First-principles data

SnPbGe3Si3 in Pm, (001) biaxial strain, ε∥ = +2%, ε⊥ = 0 by r2SCAN (remark: without LO-TO splitting) → ω_max(Γ) 374 cm⁻¹
GeO2 in Ima2, +1% uniaxial strain along [100] by PBEsol (remark: without LO-TO splitting) → ω_max(Γ) 955 cm⁻¹; vs expt.: unstrained GeO2 (rutile, P42/mnm): highest zone-centre phonon = 870 cm⁻¹ (single crystal, B2g, Raman)